Computed values

[DFT-PBEsol] hydroxylated α-Al2O3(1-102) with terminal and bridging OH densities of 4.1 and 4.1 nm⁻², band of the bend of OH bonded to three Al (the lower in wavenumber of 2 such; 5 modes per cell), cell covering 1.2 square nanometres (remark: not checked against measurements): infrared intensity (per cell, field normal to the surface) = 42 km/mol
[DFT (r2SCAN)] scandium trialuminide (space group Pm-3m), free-standing [110] nanowire (d = 1.55 nm), Al48Sc16 per period, 64 atoms in total: density of states at the Fermi level = 0.423 states/(eV atom)
[ωB97M-V/SMD//B3LYP-D4 with no outer waters] [RuO(H2O)5]²⁺ + NH3 ⇌ [RuO(NH3)(H2O)4]²⁺ + H2O in water (remark: not checked against measurements, and ωB97M-V/SMD's mean absolute error on binding constants is 8.1 log units): log10 of the equilibrium constant at 25 °C = 12.3, standard Gibbs energy of reaction at 25 °C = -70.1 kJ/mol
[ωB97M-V//ωB97X-D3(BJ)] gaseous RhCp(C2H4)2, name: (cyclopentadienyl)bis(ethylene)rhodium (remark: the ion is at best metastable): Rh 4d share of the extra electron's orbital in the relaxed anion = 48 %, C 2p share of the extra electron's orbital in the relaxed anion = 46 %, root-mean-square radius of the extra electron's orbital in the relaxed anion = 2.1 Å
[transition-state theory on rev-vdW-DF2//r2SCAN+rVV10] a-TiO2 (4.1 OH/nm²), reaction MoF6 → MoF5* + F*, 1.46 nm² supercell, gas pressure 10 Pa (remark: this method missed its lab check on sticking probabilities; a lower path may exist; one patch of a glass that a learned potential made; the product can fall back, so it assumes a further step that takes 1 s): log10 of the net rate per site in s⁻¹, ignoring competing reactions (150 °C) = -1.4, log10 of the net rate per site in s⁻¹, ignoring competing reactions (250 °C) = -3.5, log10 of the net rate per site in s⁻¹, ignoring competing reactions (350 °C) = -4.9, log10 of the net rate per site in s⁻¹, ignoring competing reactions (450 °C) = -5.9
[scalar-relativistic CCSD(T)] isolated neutral Mg–Pb atom pair, lowest-energy state found, classical scattering from the repulsive branch, as a function of c.m. collision energy (remark: not checked against measurements): momentum-transfer cross section (at 100 eV) = 4.13 Å²
[HSE06 on r2SCAN geometries] am-Ga2O3, Ga atom (bonded to 4 O and 1 H; to 5 O without the defect; 1.93 Å from the defect) at an O vacancy holding one H (charge -1; as H on metal; the missing O was bonded to 3 Ga; nearest metals Ga at 1.3 Å, Ga at 1.6 Å, Ga at 2.6 Å, Ga at 3.5 Å and Ga at 3.5 Å) (remark: such values missed their lab check; a learned potential made the glass; metals trap two of the electrons, and in HSE06 such forms are almost never as stable as charge +1): quadrupole coupling C_Q of ⁷¹Ga = -21.4 MHz
[PBEsol on HSE06 geometries] β-Si3N4 (space group P63/m), C on N's site next to a vacancy of N, charge -1, spin 1/2, on the N site with 3 Si at a mean 1.73 Å and the N site with 3 Si at a mean 1.74 Å, about Cs symmetry, nucleus: N with 3 Si at 1.72 to 1.78 Å, 4.55 Å from the atom with the most spin: isotropic ¹⁴N hyperfine coupling a = 16.6 MHz, axial ¹⁴N hyperfine coupling b (A∥ = a + 2b) = 2.48 MHz, quadrupole coupling eQVzz/h of ¹⁴N = -2.13 MHz, net spin on the atom (in its Voronoi cell) = 0.053 electrons
[r2SCAN ΔSCF on r2SCAN+rVV10 geometries] clean W(110), Hf atom (bonded to 4 O, and to W of the surface) of intact adsorbed Hf(OMe)4, adsorbed at an areal density of 0.88/nm² (remark: its lab check passed, but had no case like this; its calibration, in a metal, may not carry over; less sure for a transition metal in a compound): core-level Hf 4f7/2 binding energy (from the Fermi level, calibrated to one measured line) = 15.03 eV
[DFT (r2SCAN)] P42/mnm phase of SnO2 in which tungsten substitutes for 3.12% of the tin atoms (8.6×10²⁰ dopants per cm³), periodic charge-neutral doping, pristine r2SCAN lattice constants, SOC not included (remark: not checked against measurements; the Fermi level is uncertain): Fermi level above the conduction band edge = 1.059 eV
[rev-vdW-DF2] Cl2/NH-terminated TiN(111), NH filling the next N layer, coverage 1.08 per nm², reacted: split into 2 × Cl (on Ti), 1 Cl-Cl bond opened (remark: an idealized termination): shortest bond from adsorbate Cl to surface Ti = 2.39 Å
[r2SCAN+SOC] B2 ScRu (remark: not checked against measurements): electron-phonon coupling constant λ = 0.385, transport electron-phonon coupling constant λ_tr = 0.354, logarithmic average phonon energy ω_log = 18.0 meV